monoclinic SbAsTeSe2 [Cm, monoclinic] / r2SCAN+D3(BJ) (remark: doubtful) / reciprocal of the direction-averaged inverse hole effective mass: 0.290 mₑ
tetragonal Ti2CuGe [P4/mmm, tetragonal], lattice parameters set to Ti2CuSn values / HSE12s (remark: without LO-TO splitting) / highest-frequency Γ mode without LO–TO splitting: 276 1/cm
orthorhombic Al2In2P3Sb [Pmm2, orthorhombic] / GGA-PBEsol / me*: 0.15 mₑ
In3GaSe2S2 [R3m], at 1.5 GPa / r2SCAN+D3(BJ) / volume per atom: 25 A^3/atom
trigonal MgLaZn2Ge2 [P-3m1, trigonal] / GGA-PBEsol / D(E) averaged from about 0.2 eV below to about 0.2 eV above EF: 0.334 states/eV per atom / Drude plasma energy ħω_p averaged over directions: 5.059 eV / ab-plane unscreened plasma frequency: 5.776 eV / Drude ħω_p (c-axis component): 3.174 eV / direction-averaged resistivity scaling figure of merit (ρ0λ): 15.12 10⁻¹⁶ Ω m² / in-plane ρ0 × λ (⊥ c): 12.08 10⁻¹⁶ Ω m²
orthorhombic AlB3P2As2 [Cmm2, orthorhombic], lattice parameters set to AlB3P2Sb2 values / PET-OMat-S (machine-learned potential) (remark: without LO-TO splitting) / highest-frequency Γ mode without LO–TO splitting: 590 1/cm
tetragonal AgGaGeSe4 [I-4, tetragonal] / HSE / bulk elastic modulus: 32 GPa
tetragonal ZrAgGa2 [P4/mmm, tetragonal], -1.5% (001) biaxial strain / HSE / D(E) averaged from about 0.2 eV below to about 0.2 eV above EF: 0.273 states/eV per atom / mean Fermi speed: 7.892 10⁵ m/s / energy relative to the unstrained structure: 4.726 meV per atom / average in-plane stress (tensile positive): -3.007 GPa
cubic Ra2ZnWO6 [Fm-3m, cubic] / r²SCAN / E_f: -2.6 eV/atom
hexagonal MgSn5 [P-6m2, hexagonal] / r2SCAN+rVV10 / E_f: 0.1 eV/atom
hexagonal EuAuGe [P-6m2, hexagonal] / GGA-PBEsol (remark: doubtful: differences from other cells or methods may come from unequal k-meshes, smearings or other settings; without LO-TO splitting) / highest-frequency Γ mode without LO–TO splitting: 181 1/cm
tetragonal Sr2Ca2Ru4SiGe3 [I4mm, tetragonal], +2.4% (001) biaxial strain / MACE-MPA-0 (machine-learned potential) / volume per atom: 23 A^3/atom
rhombohedral TiAl4 [R-3m, rhombohedral] / PBEsol+DMFT / max. long-lived d moment (PM state): 0.174 μB / largest unscreened (instantaneous) d-shell local moment: 1.650 μB / mass enhancement m*/m: 1.113
orthorhombic SrAgZn2Al [Imm2, orthorhombic] / r²SCAN / volume per atom: 21 A^3/atom
V5Ge [Cmmm] / revTPSS (remark: doubtful: it includes the strain energy of another functional's geometry) / E_f: -0.2 eV/atom
orthorhombic In2GaBSb2As2 [Pmm2, orthorhombic] / HISS / calculated band gap Eg: 0.0 eV
cubic RuPtP [F-43m, cubic] / PET-OMAD-S (machine-learned potential) / E_f: -0.5 eV/atom
tetragonal PdPt5Cu2 [I4/mmm, tetragonal] / r²SCAN / volume per atom: 14 A^3/atom
TiV2 [I4/mmm] / GGA-PBEsol / bulk elastic modulus: 158 GPa
tetragonal InHfZn [I4mm, tetragonal] / r²SCAN / calculated density: 10.29 g/cm^3 / mean nearest-neighbor separation: 2.867 angstrom / lattice constant a: 3.150 angstrom / lattice parameter c: 11.67 angstrom / average In-site bond length (12 nearest neighbors): 3.059 angstrom
Ti3Cr2 [R-3m], on the lattice of Ti3Mo2 / GGA-PBEsol / D(E) averaged from about 0.2 eV below to about 0.2 eV above EF: 1.012 states/eV per atom
hexagonal Hf2PdN [P63/mmc, hexagonal] / mBEEF / E_f: -1.2 eV/atom
cubic KSrHgBi [F-43m, cubic] / WC / calculated band gap Eg: 0.7 eV
TiSnPtS6 [R3], at 2 GPa / rVV10 / volume per atom: 20 A^3/atom
rhombohedral In3Al2P4Sb [R3m, rhombohedral] / r²SCAN / calculated density: 4.242 g/cm^3 / mean nearest-neighbor separation: 2.498 angstrom / lattice constant a: 4.131 angstrom / lattice parameter c: 51.17 angstrom / average P-site bond length (4 nearest neighbors): 2.510 angstrom
tetragonal Mg2ZrPt3 [P4/mmm, tetragonal] / GGA-PBEsol / ab-plane unscreened plasma frequency: 5.178 eV / Drude ħω_p (c-axis component): 5.597 eV / direction-averaged resistivity scaling figure of merit (ρ0λ): 11.68 10⁻¹⁶ Ω m² / in-plane ρ0 × λ (⊥ c): 11.14 10⁻¹⁶ Ω m² / ρ × λ parallel to the c axis: 12.93 10⁻¹⁶ Ω m² / ν_VRH: 0.339
stannite Cu2HgSnSe4, uniaxially strained by +1.5% along [110], zero transverse strain / SevenNet-l3i5+D3(BJ) (machine-learned potential) / lowest q = 0 optical phonon frequency ν_opt (minus sign if imaginary): 31.57 1/cm
monoclinic Ca3MgPBiI2 [Pm, monoclinic] / PET-MAD-S 1.6+D3(BJ) (machine-learned potential) (remark: without LO-TO splitting) / highest-frequency Γ mode without LO–TO splitting: 298 1/cm
monoclinic BaSrLaTaO6 [Cm, monoclinic] / SevenNet-0 (machine-learned potential) / volume per atom: 16 A^3/atom
Cd2Mg2S3Se [Amm2] / HSE / calculated band gap Eg: 2.7 eV
orthorhombic NbPt2 [Immm, orthorhombic], under uniaxial strain of +3% in the [010] direction / CHGNet 0.3.0 (machine-learned potential) / energy relative to the unstrained structure: 0.632 meV per atom / uniaxial stress (tension positive): 0.549 GPa
Cu2Ag [Cmcm] / GGA-PBEsol (remark: without LO-TO splitting) / highest-frequency Γ mode without LO–TO splitting: 225 1/cm